the reaction PF2* → PF* + F* on Al/Ir-terminated IrAl(110)
functional: harmonic transition-state theory on rev-vdW-DF2
remark: this method missed its lab check on barriers; the saddle has no imaginary mode on a rigid slab; an earlier saddle may be higher
log10 of the forward rate constant in s⁻¹ (200 °C): 10.1
log10 of the forward rate constant in s⁻¹ (300 °C): 10.6
log10 of the forward rate constant in s⁻¹ (400 °C): 10.9

bond-breaking step SiH₄* → SiH₃* + H* on chlorine-precovered molybdenum (110), 8.9 Cl nm⁻², 1.12 nm² surface supercell
functional: harmonic transition-state theory on rev-vdW-DF2
remark: this method missed its lab check on clean surfaces' barriers; an adsorbed state may be short-lived; it may split as it lands; the layer rearranges into a higher form than its reference, and a lower one may exist; the barrier may be far too high, as the top wasn't joined to the reactant; getting through the layer probably has a higher barrier; no saddle, as the path falls straight to the products
log10 of the forward rate constant in s⁻¹ (200 °C): 6.6
log10 of the forward rate constant in s⁻¹ (300 °C): 7.2
log10 of the forward rate constant in s⁻¹ (400 °C): 7.6

the reaction SiHN(C(CH3)(NCH3))(CH3)* → Me-amd* + SiH* on Si-terminated MnP-type RhSi(011) (axes b < a < c), Me-amd: N,N'-dimethylacetamidinate
functional: harmonic transition-state theory on r²SCAN+rVV10//rev-vdW-DF2
remark: the same calculation in rev-vdW-DF2 missed its lab check on barriers; the saddle has no imaginary mode on a rigid slab
log10 of the forward rate constant in s⁻¹ (200 °C): 3.9
log10 of the forward rate constant in s⁻¹ (300 °C): 5.4
log10 of the forward rate constant in s⁻¹ (400 °C): 6.4
log10 of the backward rate constant in s⁻¹ (300 °C, per site at unit coverages): 8.4

the reaction MoCl2* + H* → MoCl* + HCl* on Mo/Si-terminated tetragonal MoSi2(110)
functional: harmonic transition-state theory on r²SCAN+rVV10//rev-vdW-DF2
remark: the same calculation in rev-vdW-DF2 missed its lab check on barriers
log10 of the forward rate constant in s⁻¹ (200 °C, per site at unit coverages): -8.7
log10 of the forward rate constant in s⁻¹ (300 °C, per site at unit coverages): -4.8
log10 of the forward rate constant in s⁻¹ (400 °C, per site at unit coverages): -2.1
log10 of the backward rate constant in s⁻¹ (300 °C, per site at unit coverages): 12.8

C6* (chain) → CCCC* + C2* on Al/Rh-terminated RhAl(110), chain-C6: a chain of bare carbon atoms
functional: harmonic transition-state theory on RPBE//rev-vdW-DF2
log10 of the forward rate constant in s⁻¹ (200 °C): -7.2
log10 of the forward rate constant in s⁻¹ (300 °C): -3.8
log10 of the forward rate constant in s⁻¹ (400 °C): -1.4
log10 of the backward rate constant in s⁻¹ (300 °C, per site at unit coverages): 0.6

CH₂CCHC* → CH₂C* + CHC* reaction on silicon-terminated PtSi(011) (axes b < a < c)
functional: harmonic transition-state theory on optB88-vdW//rev-vdW-DF2
remark: the same calculation in rev-vdW-DF2 missed its lab check on barriers
log10 of the forward rate constant in s⁻¹ (200 °C): -2.4
log10 of the forward rate constant in s⁻¹ (300 °C): 0.6
log10 of the forward rate constant in s⁻¹ (400 °C): 2.7

the reaction Ti(CH3)F3* → TiF3* + CH3* on Al-terminated γ-TiAl(110)
functional: harmonic transition-state theory on optB88-vdW//rev-vdW-DF2
remark: the same calculation in rev-vdW-DF2 missed its lab check on barriers
log10 of the forward rate constant in s⁻¹ (200 °C): 3.1
log10 of the forward rate constant in s⁻¹ (300 °C): 5.0
log10 of the forward rate constant in s⁻¹ (400 °C): 6.3
log10 of the backward rate constant in s⁻¹ (300 °C, per site at unit coverages): 9.2

CCHCHO* + O* → CCHCO* + OH* step on the (0001) surface of Co
functional: harmonic transition-state theory on rev-vdW-DF2
remark: this method missed its lab check on barriers
log10 of the forward rate constant in s⁻¹ (200 °C, per site at unit coverages): -0.2
log10 of the forward rate constant in s⁻¹ (300 °C, per site at unit coverages): 2.1
log10 of the forward rate constant in s⁻¹ (400 °C, per site at unit coverages): 3.7
log10 of the backward rate constant in s⁻¹ (300 °C, per site at unit coverages): 4.5

the reaction CHCHCHCHC* → CCHCHCHC* + H* on Ir(211)
functional: harmonic transition-state theory on r²SCAN+rVV10//rev-vdW-DF2
remark: the same calculation in rev-vdW-DF2 missed its lab check on barriers
log10 of the forward rate constant in s⁻¹ (200 °C): 11.4
log10 of the forward rate constant in s⁻¹ (300 °C): 11.9
log10 of the forward rate constant in s⁻¹ (400 °C): 12.2
log10 of the backward rate constant in s⁻¹ (300 °C, per site at unit coverages): 7.6

elementary step *SiCl₂N(C(CH₃)(NCH(CH₃)₂))(CH(CH₃)₂) → *iPr-amd + *SiCl₂ on CoSi₂(110) (Co/Si-terminated), iPr-amd: N,N'-diisopropylacetamidinate
functional: harmonic transition-state theory on r²SCAN+rVV10//rev-vdW-DF2
remark: the same calculation in rev-vdW-DF2 missed its lab check on barriers
log10 of the forward rate constant in s⁻¹ (200 °C): 7.9
log10 of the forward rate constant in s⁻¹ (300 °C): 8.9
log10 of the forward rate constant in s⁻¹ (400 °C): 9.6
log10 of the backward rate constant in s⁻¹ (300 °C, per site at unit coverages): 4.4

Br atom transfer from adsorbed SiHBr₂ to the Si-terminated Mo₃Si(110) surface, leaving SiHBr*
functional: harmonic transition-state theory on r²SCAN+rVV10//rev-vdW-DF2
remark: the same calculation in rev-vdW-DF2 missed its lab check on barriers
log10 of the forward rate constant in s⁻¹ (200 °C): 11.4
log10 of the forward rate constant in s⁻¹ (300 °C): 11.6
log10 of the forward rate constant in s⁻¹ (400 °C): 11.7
log10 of the backward rate constant in s⁻¹ (300 °C, per site at unit coverages): 9.9

surface decomposition of N(CH₃)₃* to CH₃N(CH₂)CH₃* + H* on the Al termination of θ-CuAl₂(001)
functional: harmonic transition-state theory on optB88-vdW//rev-vdW-DF2
remark: the same calculation in rev-vdW-DF2 missed its lab check on barriers
log10 of the forward rate constant in s⁻¹ (200 °C): -1.7
log10 of the forward rate constant in s⁻¹ (300 °C): 0.8
log10 of the forward rate constant in s⁻¹ (400 °C): 2.6
log10 of the backward rate constant in s⁻¹ (300 °C, per site at unit coverages): 1.0
log10 of the reaction probability per collision from the gas (300 °C): -7.5